{"formula": "hydrogenated amorphous SiC with 42 atomic percent hydrogen (simulated as Si40C44H60)", "case": "reaction Si-H + HCl → Si-Cl + H2 of one molecule with one Si-H bond, at one 1.48 Å bond picked as typical, with the attacked Si bonded to H at 1.48, C at 1.92, C at 1.93 and C at 2.03 Å, and the leaving H to 1 Si, with the molecule beside it, before it reacts", "xc": "r2SCAN+rVV10", "remark": "the glass is a bond-switching model", "distance from the attacked Si to the leaving H [Å]": 1.49, "distance from the attacked Si to the molecule's Cl [Å]": 4.84, "distance from the molecule's Cl to the transferred H [Å]": 1.32, "distance from the leaving H to the transferred H [Å]": 2.83}
{"formula": "hydrogenated amorphous silicon carbonitride (a-SiCN:H, 39 at.% H, Si36N22C28H54 cell)", "case": "reaction Si-H + H2O → Si-OH + H2 of one molecule with one Si-H bond, at one 1.5 Å bond picked as typical, with the attacked Si bonded to 1 H, 1 N and 2 C, and the leaving H to 1 Si, with the molecule beside it, before it reacts", "xc": "r2SCAN+rVV10", "remark": "the glass is a bond-switching model", "distance from the attacked Si to the leaving H [Å]": 1.50, "distance from the attacked Si to the molecule's O [Å]": 4.36, "distance from the molecule's O to the transferred H [Å]": 0.97, "distance from the leaving H to the transferred H [Å]": 5.11}
{"formula": "SiN:H (amorphous, H content 20 at.%, model Si44N62H26)", "case": "reaction Si-H + CH3OH → Si-OCH3 + H2 of one molecule with one Si-H bond, at one 1.49 Å bond picked for a low product, with the attacked Si bonded to 1 H and 3 N, and the leaving H to 1 Si, with the molecule beside it, before it reacts", "xc": "r2SCAN+rVV10", "remark": "the glass is a bond-switching model", "distance from the attacked Si to the leaving H [Å]": 1.48, "distance from the attacked Si to the molecule's O [Å]": 3.66, "distance from the molecule's O to the transferred H [Å]": 0.97, "distance from the leaving H to the transferred H [Å]": 3.14}